DFT results

According to GW (G₀W₀@r2SCAN), monoclinic GeK2O2S (C2/m) has a theoretical band-gap energy of 5.63 eV.
According to DD-r2SCANH with spin-orbit coupling, trigonal Cs2MgO6Te2 (P-3m1) has a theoretical band-gap energy of 6.15 eV.
At the r2SCAN+U level, monoclinic NiO6Sr2Ta (C2/c) shows a theoretical band-gap energy of 0.25 eV.
According to GGA-PBE, PbIBr (Pnma) has a theoretical band-gap energy of 2.54 eV.
According to r2SCAN0, orthorhombic PrP3O9 (praseodymium metaphosphate) (C2221) (remark: 4f levels left out) has a theoretical band-gap energy of 8.68 eV.
According to HSE, tetragonal BaMnO2 (I-42d) has a theoretical band-gap energy of 2.98 eV.
At the HSE level, monoclinic As4GeTe7 (C2/m) shows a theoretical band-gap energy of 0.23 eV.
At the HSE level, cubic BeHg3Te4 (P-43m) shows a theoretical band-gap energy of 0.88 eV.